DFT results

## ordered Hf0.75Zr0.25CoZn [Cm, monoclinic]
vdW-DF2 results
remark: doubtful: it includes the strain energy of another functional's geometry
E_mix (ref. ZrCoZn and HfCoZn, both Cmcm): 0.125 meV/atom